DFT (r2SCAN) run on RbScF4 (space group Cmcm) finished: r2SCAN electronic dielectric constant = 2.08
DFT (r2SCAN) run on RaWS₄ (space group No. 142) finished: r2SCAN electronic dielectric constant = 3.88
DFT (r2SCAN) run on lanthanum niobate (space group No. 36) finished: r2SCAN electronic dielectric constant = 5.01
DFT (r2SCAN) run on HfTiO4 (space group P2/c) finished: r2SCAN electronic dielectric constant = 5.39
DFT (r2SCAN) run on ordered Na₀.₂Li₀.₈Mg₀.₈Zn₁.₂AlTe₄ (space group No. 82) finished: r2SCAN electronic dielectric constant = 6.03
DFT (r2SCAN) run on SiO2 (space group C2/m) finished: r2SCAN electronic dielectric constant = 2.18 [expt.: SiO2 (amorphous): electronic permittivity = 2.25]
DFT (r2SCAN) run on BeMoO4 (space group Pm-3n) finished: r2SCAN electronic dielectric constant = 2.21
DFT (r2SCAN) run on BaLu₂Hf₄S₁₂ (space group No. 12) finished: r2SCAN electronic dielectric constant = 5.94
DFT (r2SCAN) run on Li7BiS2 (space group C2/m) finished: r2SCAN electronic dielectric constant = 5.40
DFT (r2SCAN) run on Ag3SbS4 (space group C2) finished: r2SCAN electronic dielectric constant = 8.29
DFT (r2SCAN) run on Na₃CuO₂ (space group No. 72) finished: r2SCAN electronic dielectric constant = 3.54
DFT (r2SCAN) run on ordered Mg₀.₅Cd₀.₅SnP₂ (space group No. 82) finished: r2SCAN electronic dielectric constant = 9.04